compound, symmetry, case, theory, remark, result
copper(III) oxide, Fdd2, -, HISS, -, calculated electronic band gap 2.34 eV
ZrTa3Al2C2, P3m1, "(11-20) surface, 6.2 Å film", HSE06, -, D(E) averaged from about 0.2 eV below to about 0.2 eV above E_F 0.431 states/eV per atom
(11-20) Nb4C2SiGe surface, P-6m2, 6.4 Å film, PBEsol, -, E_surf 2.65 J/m²
iron(II) fluoride, -, "thin (001)-oriented layer, about 10 Å thick, with Br for the outermost F", HSE06, doubtful: the result may owe much to the strain of another method's geometry, VBM depth below vacuum 6.80 eV
Pt6AuGa, P4/mmm, "Li atom occupying an Au lattice site, 1 in 4", r2SCAN, -, substitution energy E_sub -1.82 eV
SrPdF6, R-3, "neutral Pd interstitial, 32-atom cell", LDA, -, net spin magnetic moment per cell 0.000 μ_B; maximum local spin moment 0.638 μ_B
SnSbTe3, P-1, "neutral antisite Sb on the Te sublattice (next to 3 Sb and 3 Sn), 30-atom cell", r2SCAN+rVV10, -, average displacement of first-nearest-neighbor atoms away from the defect site -0.069 Å; maximum change in position of a host atom 0.092 Å
SiSn, Fmmm, "neutral vacancy on the Sn sublattice, 32-atom cell", r2SCAN+D3(BJ)+SOC, -, D(E) averaged from about 0.4 eV below to about 0.4 eV above E_F 0.201 states/eV per atom
SrCa3Rh, P-1, "(001) surface, 21.1 Å film", r2SCAN+SOC, -, E_surf 0.48 J/m²
Pd2AuSn4, R-3m, "(10-11) surface, 7.5 Å film", HSE06, doubtful: it includes the strain energy of another functional's geometry, E_surf 0.66 J/m²
(100) CaScSb surface, I4/mmm, 8.9 Å film, r2SCAN, -, electron work function 3.30 eV
Sr2Ca2SO3, Imm2, -, LMBJ, -, hole effective mass (harmonic mean over directions) 1.583 m_e
NaCu2N, P4/mmm, -, r2SCAN, -, mass per unit volume 4.051 g/cm^3; average nearest-neighbour interatomic distance 2.003 Å; average distance between Cu and its 2 nearest neighbours 1.861 Å; average distance between Na and its 2 nearest neighbours 2.426 Å
(10-11) SrSn2Ge2 surface, P-3m1, 10.6 Å film, r2SCAN+rVV10, doubtful, D(E) averaged from about 0.2 eV below to about 0.2 eV above E_F 0.386 states/eV per atom
CaY2Te3, P-3m1, "neutral Y interstitial, 24-atom cell", LAK, -, D(E) averaged from about 0.4 eV below to about 0.4 eV above E_F 0.473 states/eV per atom
Ta4MoCr, P4/mmm, -, LDA, -, D(E) averaged from about 0.2 eV below to about 0.2 eV above E_F 1.044 states/eV per atom
Nb2VPd9, P4/mmm, -, r2SCAN, doubtful, D(E) averaged from about 0.4 eV below to about 0.4 eV above E_F 0.647 states/eV per atom
zinc-blende InP, F-43m, "Pd substituting for In, 1 in 16", LDA, "doubtful: the moment doesn't fit the electron count, so bands are partly filled on this k-mesh", net spin magnetic moment per cell 1.338 μ_B; maximum local spin moment 0.331 μ_B
TiNb2, Cmcm, -, SevenNet-0 (machine-learned potential), doubtful: it relaxed to a cell whose proportions differ from the given one's by over 8%, volume 17.8 Å^3/atom
(110) Zr2Cu surface, I4/mmm, 11.3 Å film, PBEsol, -, electron work function 3.91 eV
CsYMnBr6, P312, "K atom occupying a Cs lattice site, 1 in 6", r2SCAN0, -, calculated largest E_g near the Fermi energy 5.966 eV; calculated energy separation between the highest filled and lowest empty states 5.966 eV; net spin magnetic moment per cell 30 μ_B; maximum local spin moment 4.610 μ_B
(11-20) MgCd4S2Te3 surface, R3m, 4.4 Å film, PBEsol, -, CBM depth below vacuum 3.51 eV
CsRb4I5, Immm, -, optB88-vdW, -, hole effective mass (harmonic mean over directions) 1.196 m_e
SrGa5, P6/mmm, -, r2SCAN+SOC, doubtful: it includes the strain energy of another functional's geometry, formation energy per atom -0.26 eV per atom